First-principles data

compound; system; method; remark; isotropic component of the aluminum-27 hyperfine interaction [MHz]; b(²⁷Al) = (A_∥ − A_iso)/2 [MHz]
aluminum nitride; Ni replacing Al (Ni_Al), charge +1, spin 1, about C3v symmetry, nucleus: Al with 4 N at 1.87 to 1.94 Å, 3.13 Å from the atom with the most spin, mean of 3 alike; DD-PBE0 on HSE06 geometries; "may be spin-contaminated; the isotropic part lacks core polarization"; 7.26; 0.52